Simulation summary

Q: What does DFT-PBE give for WC-type NbN?
A: The ΔHf is -1.17 eV/atom.
In experiments on NbN (phase not stated), the formation enthalpy is -59 kcal/mol, or -1.28 eV/atom (298 K).

Q: What does DFT-PBE give for the (001) surface of SnGeO4 (space group P21/c) (5.0 Å film)?
A: The specific surface energy is 1.05 J m⁻².

Task: estimate the DFT-PBE result for tin incorporated on the titanium sublattice (Sn_Ti) in monoclinic Hf₂ZrTiN₄ (space group P2/m, no. 10) (sublattice concentration 1/4).
Answer: energy of substitution 6.25 eV

Q: What does DFT-r2SCAN give for silver incorporated on the palladium sublattice (Ag_Pd) in tetragonal SrPd₂As₂ (space group I4/mmm, no. 139) (25% Ag doping)?
A: The a is 4.400 Å, the unit cell dimension c is 10.54 Å, the mean distance between the dopant and its 4 nearest neighbours is 2.645 Å and the atomic volume change ΔΩ/Ω0 is 2.332 %.

Task: estimate the DFT-r2SCAN result for NbTi3Si2Ge2 (space group Pmmm).
Answer: density of electronic states g(E) within roughly 0.4 eV on either side of the Fermi level 0.540 states/eV per atom

Task: estimate the DFT-PBE result for a neutral O vacancy (next to 6 Mg) in LiMg6GaO8 (space group P4/mmm) (32-atom cell).
Answer: avg. 1NN radial relaxation around the defect (+ outward, − inward) 0.011 Å and maximum atomic displacement in the host lattice 0.018 Å

Q: What does WC give for manganese incorporated on the tin sublattice (Mn_Sn) in hexagonal NbSnS₂ (space group P6₃/mmc, no. 194) (sublattice concentration 1/8)?
A: The density of electronic states g(E) within roughly 0.4 eV on either side of the Fermi level is 0.350 states/eV per atom, the spin polarisation of the electronic states near the Fermi level is 2.37 %, the total magnetic moment per cell is 4.219 Bohr magnetons and the maximum local spin moment is 4.299 Bohr magnetons.

Task: estimate the DFT-PBE result for fluorine incorporated on the oxygen sublattice (F_O) (next to 2 Hf) in tetragonal HfZrO₄ (space group P4̄m2, no. 115) (6.25% F doping).
Answer: unit cell dimension c 5.195 Å, mean distance between the dopant and its 2 nearest neighbours 2.201 Å and atomic volume change ΔΩ/Ω0 0.864 %

Q: What does DFT-PBE give for monoclinic Ti₂Si₃Ge (space group C2, no. 5)?
A: The cell volume per atom is 14.7 Å³ per atom.

Q: What does rVV10 give for a two-dimensional structure of r-BN (2-layer slab)?
A: The cleaving energy is 0.45 J m⁻².

Q: What does HSE06+D3(BJ) give for Ba2LaTaO6 (space group C2/m)?
A: The computed largest energy gap near the Fermi level is 5.130 eV and the computed gap between the highest occupied and lowest unoccupied levels is 5.130 eV.

Task: estimate the DFT-PBE result for orthorhombic RuFe₂(1 0 0) surface (space group Fmmm, no. 69) (5.7 Å thick film).
Answer: computed bandgap 0.00 eV